## Lu2AlGaO6 (R3, No. 146)
PBE+D3 results
remark: doubtful: it includes the strain energy of another functional's geometry
energy of mixing from LuAlO3 and LuGaO3 in the R32 structure: -3.003 meV/atom